chromium diboride, (11-20) slab, about 7 Å thick, with W for the outermost Cr / r²SCAN (remark: doubtful) / work function: 5.11 eV
HfTaSe4, Cl substituting for Se (next to 1 Hf and 2 Ta) in a sheet, under -3% of biaxial strain in its plane, 12.5% Cl / RPBE (remark: doubtful) / work function: 4.82 eV
hcp gold, (0001) surface, 12.2 Å film / r²SCAN / work function: 5.30 eV [experiment: Au (phase not stated): work function 5.1 eV (clean surface in vacuum)]
CaC2-type lanthanum dicarbide, (001) surface, 9.8 Å film / LDA / work function: 4.39 eV
WMo2S2Se4, neutral tungsten-on-selenium antisite (next to 1 Mo and 2 W) in a sheet, 27-atom cell / revPBE (remark: doubtful) / work function: 4.02 eV
hcp Pd (P63/mmc), (0001) surface, 4.6 Å film / optB86b-vdW / work function: 5.46 eV [experiment: Pd (Fm-3m): work function 5.22 eV (polycrystal, photoelectric effect)]
Pt4Se7Te, antimony replacing selenium (site 6 of 7) in a sheet, 14.3% Sb / PBEsol (remark: doubtful) / work function: 5.25 eV
cubic titanium (Fm-3m), (001) surface, 4.1 Å film / PBEsol / work function: 4.11 eV [experiment: Ti (P63/mmc): work function 4.33 eV (approximate)]
orthorhombic WMo (Cmmm), (100) surface, 9.5 Å film / vdW-DF-cx / work function: 3.47 eV
TiTaSi2 (P-6m2), (11-20) surface, 7.3 Å film / MS2 / work function: 3.60 eV
hexagonal WSTe (P6_3mc), isolated sheet, 3 layers / vdW-DF-cx (remark: doubtful) / work function: 3.23 eV
CdCuSe2 (R3m), (11-20) surface, 4.0 Å film / PBE / work function: 5.62 eV